DFT (PBE) predicts that monoclinic Zr₂Co₆Cu₆P₇ (space group Pm) has a N(E) within ~0.4 eV of E_F of 0.557 states/eV per atom, a degree of spin polarisation around E_F of -1.40 % and a maximum site-projected spin moment of 0.446 μ_B.
PET-OMAD-S (machine-learned potential) predicts that cubic ordered Ta₀.₂₅Nb₀.₇₅C (space group Pm3̄m) has a G_Hill of 137.8 GPa, an isotropic Young's modulus in the Voigt–Reuss–Hill (VRH) scheme of 354.8 GPa, a highest zone-center phonon frequency of the computed cell of 589.9 cm-1 and a ΔH_mix relative to TaC (Fm3̄m) and NbC (Fm3̄m) of -3.334 meV per atom.